{"formula": "VRuRhGa", "sg": "P4mm", "xc": "DFT-r2SCAN", "CIELAB lightness L*": 79, "CIELAB a* (+ red, − green)": -1, "CIE b*": -1, "metric chroma C*_ab": 2}
{"formula": "Ta₄InAlC₂", "sg": "P-6m2, No. 187", "xc": "DFT-r2SCAN", "CIELAB lightness L*": 71, "CIELAB a* (+ red, − green)": 4, "CIE b*": -2, "metric chroma C*_ab": 4}
{"formula": "Ti2NbIr", "sg": "Fm-3m", "xc": "DFT-r2SCAN", "CIELAB lightness L*": 80, "CIELAB a* (+ red, − green)": -2, "CIE b*": -4, "metric chroma C*_ab": 5}
{"formula": "Mg₂Ag₃Ga", "sg": "Cmmm, No. 65", "xc": "DFT-r2SCAN", "CIELAB lightness L*": 87, "CIELAB a* (+ red, − green)": 2, "CIE b*": -1, "metric chroma C*_ab": 2}
{"formula": "Ti₆PtTe₂", "sg": "P-62m, No. 189", "xc": "DFT-r2SCAN", "CIELAB lightness L*": 79, "CIELAB a* (+ red, − green)": 4, "CIE b*": 3, "metric chroma C*_ab": 5}
{"formula": "Ru5CuSi4", "sg": "P4/mmm", "xc": "DFT-r2SCAN", "CIELAB lightness L*": 72, "CIELAB a* (+ red, − green)": 4, "CIE b*": 3, "metric chroma C*_ab": 5}
{"formula": "Zr₂TiNi₂", "sg": "Immm, No. 71", "xc": "DFT-r2SCAN", "CIELAB lightness L*": 80, "CIELAB a* (+ red, − green)": 5, "CIE b*": 5, "metric chroma C*_ab": 7}
{"formula": "Ba₂Pd₄CuSn₃", "sg": "P-4m2, No. 115", "xc": "DFT-r2SCAN", "CIELAB lightness L*": 77, "CIELAB a* (+ red, − green)": 0.00, "CIE b*": 11, "metric chroma C*_ab": 11}
{"formula": "Pt₃Sn₂Sb", "sg": "Cmcm, No. 63", "xc": "DFT-r2SCAN", "CIELAB lightness L*": 81, "CIELAB a* (+ red, − green)": -1, "CIE b*": 0.00, "metric chroma C*_ab": 1}
{"formula": "La₄GaCBi", "sg": "Cmcm, No. 63", "xc": "DFT-r2SCAN", "CIELAB lightness L*": 72, "CIELAB a* (+ red, − green)": -1, "CIE b*": 3, "metric chroma C*_ab": 3}
{"formula": "Ag₅Au₆", "sg": "C2/m, No. 12", "xc": "DFT-r2SCAN", "CIELAB lightness L*": 88, "CIELAB a* (+ red, − green)": 3, "CIE b*": 22, "metric chroma C*_ab": 22}
{"formula": "YCo₂Ga₂", "sg": "P4/nmm, No. 129", "xc": "DFT-r2SCAN", "CIELAB lightness L*": 80, "CIELAB a* (+ red, − green)": -1, "CIE b*": 8, "metric chroma C*_ab": 9}
{"formula": "Mg₃Rh₃Zn₂B", "sg": "P-62m, No. 189", "xc": "DFT-r2SCAN", "CIELAB lightness L*": 75, "CIELAB a* (+ red, − green)": 5, "CIE b*": -2, "metric chroma C*_ab": 5}
{"formula": "Y₃RhIr₂In₂Ge", "sg": "Amm2, No. 38", "xc": "DFT-r2SCAN", "CIELAB lightness L*": 74, "CIELAB a* (+ red, − green)": 2, "CIE b*": -4, "metric chroma C*_ab": 5}
{"formula": "TiTaMnRu", "sg": "P4mm, No. 99", "xc": "DFT-r2SCAN", "CIELAB lightness L*": 81, "CIELAB a* (+ red, − green)": -2, "CIE b*": -1, "metric chroma C*_ab": 2}
{"formula": "Na₂Pd₃In", "sg": "R-3m, No. 166", "xc": "DFT-r2SCAN", "CIELAB lightness L*": 80, "CIELAB a* (+ red, − green)": 1, "CIE b*": 0.00, "metric chroma C*_ab": 1}
{"formula": "Rh₇Sn₃", "sg": "C2/m, No. 12", "xc": "DFT-r2SCAN", "CIELAB lightness L*": 84, "CIELAB a* (+ red, − green)": -1, "CIE b*": 2, "metric chroma C*_ab": 3}
{"formula": "MgHfGa₆", "sg": "P4/mmm, No. 123", "xc": "DFT-r2SCAN", "CIELAB lightness L*": 89, "CIELAB a* (+ red, − green)": -1, "CIE b*": 3, "metric chroma C*_ab": 3}
{"formula": "PtAu₂Zn₃", "sg": "C2/c, No. 15", "xc": "DFT-r2SCAN", "CIELAB lightness L*": 83, "CIELAB a* (+ red, − green)": -3, "CIE b*": 11, "metric chroma C*_ab": 11}
{"formula": "Sn₃Bi", "sg": "Immm, No. 71", "xc": "r2SCAN+rVV10", "CIELAB lightness L*": 93, "CIELAB a* (+ red, − green)": 2, "CIE b*": -2, "metric chroma C*_ab": 3}
{"formula": "Ca4PdPt2Ag", "sg": "R-3m", "xc": "DFT-r2SCAN", "CIELAB lightness L*": 84, "CIELAB a* (+ red, − green)": 2, "CIE b*": 8, "metric chroma C*_ab": 8}
{"formula": "Ca4Zn", "sg": "I4/mmm", "xc": "DFT-r2SCAN", "CIELAB lightness L*": 87, "CIELAB a* (+ red, − green)": -2, "CIE b*": 16, "metric chroma C*_ab": 16}
{"formula": "MoCoP", "sg": "P-62m", "xc": "DFT-r2SCAN", "CIELAB lightness L*": 77, "CIELAB a* (+ red, − green)": 1, "CIE b*": 1, "metric chroma C*_ab": 1}
{"formula": "CaIn₆Ga", "sg": "P4/mmm, No. 123", "xc": "DFT-r2SCAN", "CIELAB lightness L*": 94, "CIELAB a* (+ red, − green)": 1, "CIE b*": 1, "metric chroma C*_ab": 1}
{"formula": "Y₂NiRh", "sg": "P2₁/m, No. 11", "xc": "DFT-r2SCAN", "CIELAB lightness L*": 81, "CIELAB a* (+ red, − green)": 0.00, "CIE b*": 3, "metric chroma C*_ab": 3}
{"formula": "CaY₂In₃", "sg": "P4/mmm, No. 123", "xc": "DFT-r2SCAN", "CIELAB lightness L*": 83, "CIELAB a* (+ red, − green)": -3, "CIE b*": -1, "metric chroma C*_ab": 3}
{"formula": "Pd₅Ag₄Zn", "sg": "P4/mmm, No. 123", "xc": "DFT-r2SCAN", "CIELAB lightness L*": 79, "CIELAB a* (+ red, − green)": 0.00, "CIE b*": 4, "metric chroma C*_ab": 4}
{"formula": "Rh₂AuSn", "sg": "Fm-3m, No. 225", "xc": "DFT-r2SCAN", "CIELAB lightness L*": 77, "CIELAB a* (+ red, − green)": 5, "CIE b*": 7, "metric chroma C*_ab": 8}
{"formula": "Hf₆NbIr₅", "sg": "Cmmm, No. 65", "xc": "DFT-r2SCAN", "CIELAB lightness L*": 78, "CIELAB a* (+ red, − green)": -1, "CIE b*": 3, "metric chroma C*_ab": 3}
{"formula": "TbNi₂Ge₂", "sg": "I4/mmm, No. 139", "xc": "DFT-r2SCAN", "CIELAB lightness L*": 68, "CIELAB a* (+ red, − green)": 0.00, "CIE b*": -2, "metric chroma C*_ab": 2}
{"formula": "MgRh2Al2", "sg": "P4/mbm", "xc": "DFT-r2SCAN", "CIELAB lightness L*": 78, "CIELAB a* (+ red, − green)": 1, "CIE b*": 3, "metric chroma C*_ab": 3}
{"formula": "Sr₂Ga₃Ge", "sg": "Pmm2, No. 25", "xc": "DFT-r2SCAN", "CIELAB lightness L*": 75, "CIELAB a* (+ red, − green)": -8, "CIE b*": 6, "metric chroma C*_ab": 9}